Hf2ZrCN2 in Pm by PW91 (remark: doubtful: it includes the strain energy of another functional's geometry) → mixing energy relative to Hf2ZrN3 and Hf2ZrC3 in the P2/m structure -38.55 meV/atom